{"formula": "EuIn4", "case": "(110)-cut slab, t ≈ 9 Å, outermost In atoms replaced with Tl", "xc": "DFT (r2SCAN)", "remark": "doubtful", "spin polarisation of the electronic states near the Fermi level [%]": 18.01}
{"formula": "Sc4InGeC2", "sg": "#187", "case": "neutral germanium antisite on the carbon site, calculated in a cell of 32 atoms", "xc": "DFT (LDA)", "density of states N(E) averaged over approximately EF ± 0.4 eV [states/eV per atom]": 0.536}
{"formula": "Au2Al", "sg": "#36", "xc": "DFT (r2SCAN)", "formation energy from the elements [eV/atom]": -0.32, "experiment": "Au2Al (γ): formation enthalpy -104.7 kJ/mol"}
{"formula": "HfTe", "sg": "#187", "case": "(11-20) surface plane, t_film = 11.1 Å", "xc": "DFT (LDA)", "density of states N(E) averaged over approximately EF ± 0.2 eV [states/eV per atom]": 0.467}
{"formula": "Pb7S5Se2", "sg": "#2", "case": "(110) surface plane, t_film = 8.2 Å", "xc": "SevenNet-l3i5 (machine-learned potential)", "surface energy γ [J/m2]": 0.27}
{"formula": "NbRuNiAl", "sg": "#119", "case": "(100) surface plane, t_film = 4.0 Å", "xc": "r²SCAN+rVV10", "electron work function [eV]": 4.03}
{"formula": "Ag4CuIn3", "sg": "#156", "case": "neutral indium vacancy (site 2 of 3), calculated in a cell of 32 atoms", "xc": "DFT (r2SCAN)", "remark": "doubtful: the cells may differ in a second way, such as a distortion that only some of them made, so their differences needn't come from the stated change", "max. displacement of host atoms [Å]": 0.407}
{"formula": "Ti3Mn4Cr", "sg": "Im-3m", "xc": "MACE-MPA-0 (machine-learned potential)", "formation energy from the elements [eV/atom]": -0.23}
{"formula": "In4AlP4Sb", "sg": "#44", "case": "neutral native aluminum interstitial, calculated in a cell of 30 atoms", "xc": "hybrid DFT (HSE06)", "computed electronic gap between occupied and empty levels [eV]": 0.000}
{"formula": "Al5As4Bi", "sg": "#82", "xc": "hybrid DFT (HSE06)", "computed band-gap energy [eV]": 1.86}
{"formula": "AgGaTe2", "sg": "Pmn21", "xc": "DFT (PBEsol)", "density of states N(E) averaged over approximately EF ± 0.4 eV [states/eV per atom]": 0.139}
{"formula": "CaRhGe2", "sg": "#12", "case": "neutral germanium antisite on the rhodium site, 32-atom supercell, referenced to the pure elements", "xc": "DFT (r2SCAN)", "E_form [eV]": 1.15}
{"formula": "Mg2Zn4S5Te", "sg": "#143", "case": "magnesium-site indium (4-fold site), 1/6 substitution", "xc": "DFT (PBEsol)", "total magnetic moment per cell [Bohr magnetons]": 0.926, "highest spin magnetic moment among all atomic sites [Bohr magnetons]": 0.216}
{"formula": "Ta2PtPd4", "sg": "#12", "case": "(100) surface plane, t_film = 8.9 Å", "xc": "DFT (r2SCAN)", "average distance from each atom to its closest neighbor [Å]": 2.662, "z_max − z_min of the slab's atomic positions [Å]": 8.027, "shortest interatomic distance d_min [Å]": 2.602}
{"formula": "LaHfGe3", "sg": "#194", "case": "(11-20) surface plane, t_film = 12.8 Å", "xc": "DFT (PBEsol)", "surface energy γ [J/m2]": 1.38}
{"formula": "Zr2SbP", "sg": "#194", "case": "zirconium-site scandium, 1/16 substitution", "xc": "LAK", "remark": "doubtful: it includes the strain energy of another functional's geometry", "ΔE_sub [eV]": -0.04}
{"formula": "Ti5C3P2", "sg": "#166", "case": "neutral carbon vacancy (site 1 of 2), 40-atom supercell, referenced to the pure elements", "xc": "hybrid DFT (HSE06)", "remark": "doubtful: it includes the strain energy of another functional's geometry", "E_form [eV]": 2.52}
{"formula": "MgLaNi2Ga2", "sg": "#164", "case": "(11-20) surface plane, t_film = 6.3 Å", "xc": "vdW-DF-C09", "remark": "doubtful: it includes the strain energy of another functional's geometry", "surface energy γ [J/m2]": 1.60}
{"formula": "BeCu2Cl4", "sg": "I-42m", "xc": "PET-OMAD-S (machine-learned potential)", "elastic constant C44 [GPa]": 20.57, "ν_VRH": 0.328, "polycrystalline P-wave velocity [km s⁻¹]": 3.877, "transverse sound velocity vt of the polycrystalline aggregate [km s⁻¹]": 1.960, "θD from elastic constants [K]": 243.5}
{"formula": "Cu2CdGeS3Te", "sg": "#8", "case": "copper-site manganese, 1/8 substitution", "xc": "DFT (r2SCAN)", "remark": "doubtful: the moment doesn't fit the electron count, so bands are partly filled on this k-mesh", "total magnetic moment per cell [Bohr magnetons]": 4.193, "highest spin magnetic moment among all atomic sites [Bohr magnetons]": 4.180}
{"formula": "TiSe5", "sg": "#63", "case": "selenium-site bismuth (3-fold site), 3.33% Bi doping", "xc": "r²SCAN0", "remark": "doubtful", "total magnetic moment per cell [Bohr magnetons]": 0.000, "highest spin magnetic moment among all atomic sites [Bohr magnetons]": 0.269}
{"formula": "LaFeSi2", "sg": "#63", "case": "(100) surface plane, t_film = 10.3 Å", "xc": "hybrid DFT (HSE06)", "electron work function [eV]": 3.66}
{"formula": "LaYPt2", "sg": "#38", "xc": "GAM", "density of states N(E) averaged over approximately EF ± 0.4 eV [states/eV per atom]": 0.731}
{"formula": "hafnium nitride (HfN)", "sg": "#194", "xc": "DFT (r2SCAN)", "density of states N(E) averaged over approximately EF ± 0.2 eV [states/eV per atom]": 0.251}